First-principles data

## CaMgSe2 (R3m)
DFT-r2SCAN results
unit-cell parameter a: 3.968 Å
c lattice constant: 20.58 Å
ρ_calc: 3.946 g/cm³
average nearest-neighbor distance: 2.807 Å

## Au2AgZn (P4/mmm)
DFT (LDA) results
DOS within ~0.2 eV of E_F: 0.269 states/eV per atom
avg. Fermi velocity v_F: 11.10 10⁵ m/s